Calculated properties

When the reaction C2H4(g) → C2H4* (addition to dangling bonds; one C atom bonds to each site) at the two atoms of one dimer (bare Si and bare Si) on clean Si(001)-2×1 (2.36 nm² cell) is calculated with r2SCAN+rVV10, the ZPE contribution to the surface reaction barrier Ea, referenced to the adsorbed reactant is -0.01 eV, the ZPE contribution to the saddle-point energy relative to the separated reactants is 0.06 eV, the ΔZPE_ads before reaction is 0.07 eV and the ZPE correction to the reaction energy, separated reactants → product is 0.10 eV.